DFT results

crystal  space group  case  theory  remark  calculated energy gap [eV]  lab value
Sn2Li7  #65  (1 1 0) face, slab thickness = 11.9 Å  RPBE  -  0.00  -
Ni4Pt3Mn5  #6  -  r²SCAN  not the ground state  0.00  -
W2C  Pbcn  (001) surface, 10.4 Å film  r²SCAN  -  0.00  bulk W2C (orthorhombic, Pbcn): band gap = 0 eV (metallic, no gap)
Heusler Ni2MnGe  -  -  LDA  -  0.00  -